Computed values

crystal	symmetry	case	theory	remark	total magnetic moment per atom [μ_B/atom]
CrVCN	P4/mmm	-	GGA-PBEsol	doubtful	0.25
strontium titanium manganese oxide Sr2TiMnO6	Fm-3m	-	TPSS	not the ground state	0.30
VSiCSn	P3m1	-	rev-vdW-DF2	-	0.35
Mn-Fe-Co-Ni compound MnFe2CoNi8	Pmm2	-2.4% uniaxial strain along [010]	GGA-PBE	-	1.30
Mn-Fe-Sn compound Mn3Fe3Sn2	P-6m2	-	vdW-DF-C09	-	1.39
Mn-Fe-Pd-Pt compound MnFePdPt	Pmm2	-	LDA	not the ground state	1.69
AgCrP2Se6	-	2D form, +3.6% uniaxial strain in its plane, at right angles to a shortest lattice vector, other dimensions held	HSE	-	0.30
CrGe3O9Rb2	R3	-	PBE+U	-	0.13
S4SbV	P-6m2	-	r2SCAN+rVV10	-	0.18
magnesium manganese oxide Mg2Mn3O8	Pmn21	-	PBE+U	-	0.69
chromium vanadium telluride CrVTe4	P2/m	-	LDA	-	0.58
magnesium manganese oxide MgMnO2	C2/m	-	LDA	-	0.00